Calculated properties

With PBEsol, we obtain for SiCO4 (space group C2221) a mean atomic volume of 10.2 Å3/atom.
With LDA, we obtain for Mn2SeSO8 (space group Amm2) a largest on-site spin moment of 4.287 μ_B.